Computed values

Calculations on Ra2NiScPO3 (P4/nmm, #129) with r2SCAN meta-GGA yield an atomic volume of 18.2 A^3/atom. Calculations on Bi15V16AsO64 (I-4m2, #119) with r2SCAN meta-GGA yield an atomic volume of 14.2 A^3/atom.